Simulation summary

formula & space group & case & theory & remark & result & observed \\
\hline
Nb4Mo3Ru2 & P-3m1 & (0001) surface, 8.2 Å film & MS-PBEl & - & DOS near E$_F$ (about ±0.2 eV) 0.989 states/eV per atom & - \\
InBi4Se7 & P-3m1 & neutral In interstitial, 36-atom cell, from the pure elements & r2SCAN+D3(BJ) & - & E$_f$ 0.62 eV & - \\
Rh$_5$Pd & P4/mmm, No. 123 & (110) surface, 7.6 Å thick film & HSE12s & - & theoretical band gap E$_g$ 0.00 eV & - \\
Ta$_2$Ru & P4/mmm, No. 123 & - & r2SCAN+SOC & - & E$_{form}$ -0.32 eV per atom & - \\
Ba$_2$Ru$_7$O$_{18}$ & P$\bar{1}$, No. 2 & Co$_{Ru}$ center (site 3 of 4), site fraction 1/7 & r²SCAN & doubtful & DOS near E$_F$ (about ±0.4 eV) 0.310 states/eV per atom; spin polarization around the Fermi energy -10.91 %; cell spin magnetic moment 5.032 μ_B; maximum site-projected spin moment 1.451 μ_B & - \\
MgAu$_8$Al$_2$ & C2/m, No. 12 & (100) surface, 13.8 Å thick film & WC & doubtful & DOS near E$_F$ (about ±0.2 eV) 0.230 states/eV per atom & - \\
Hf$_4$Pt$_4$Zn$_3$Cd & P$\bar{1}$, No. 2 & - & PBEsol & - & DOS near E$_F$ (about ±0.4 eV) 0.415 states/eV per atom; enthalpy of mixing ΔH$_{mix}$ from the Cmcm end members HfPtZn and HfPtCd 9.229 meV per atom & - \\
Ta2SnO6 & C2/m & - & HSE06 & - & E$_{form}$ -2.50 eV per atom & - \\
wolframite-type MgWO4 & P2/c & Sb substituting for W, 1 in 4 & HSEsol & - & theoretical widest DOS gap near the Fermi level E$_F$ 3.457 eV; theoretical electronic gap between occupied and empty levels 0.505 eV; cell spin magnetic moment 1 μ_B; maximum site-projected spin moment 0.360 μ_B & undoped MgWO4 (wolframite, P2/c): band gap = 4.06 eV (direct, optical absorption) \\
BeSiSb$_2$ & I$\bar{4}$2d, No. 122 & (110) surface, 10.2 Å thick film & LAK & - & theoretical band gap E$_g$ 0.36 eV & - \\
Zn$_2$SnSe$_4$ & P$\bar{4}$2m, No. 111 & - & PET-MAD-S 1.6 (machine-learned potential) & - & incompressibility 42 GPa & - \\
Ag$_2$Cu$_7$ & C2/m, No. 12 & V$_{Cu}^{0}$ center (next to 3 Ag and 9 Cu), periodic cell with 27 atoms & r²SCAN & - & average nearest-neighbor outward relaxation at the defect site -0.019 angstrom; largest displacement of a host atom 0.071 angstrom & - \\
La$_3$YPo$_4$ & Pm$\bar{3}$m, No. 221 & - & PBEsol & doubtful: the cell and its end members may not have kept one structure & enthalpy of mixing ΔH$_{mix}$ from the Fm$\bar{3}$m end members LaPo and YPo 17.84 meV per atom & - \\
SrAg2Si2 & Fmmm & - & PBEsol & - & DOS near E$_F$ (about ±0.4 eV) 0.304 states/eV per atom & - \\
CaGeO3 perovskite & Pnma & Te substituting for Ca, 1 in 8 & r2SCAN+SOC & - & substitution energy 9.03 eV & - \\
YSc2Al2N5 & C2/m & - & SevenNet-0 (machine-learned potential) & - & Debye temperature Θ$_D$ from the average sound velocity 714.0 K & - \\